{"formula": "GaIn2NSb2", "sg": "#156", "case": "(11-20) face, 6.2 Å slab", "xc": "PBEsol", "remark": "doubtful: the gap is so narrow that the bands may be crossed or inverted", "calculated band gap [eV]": 0.13}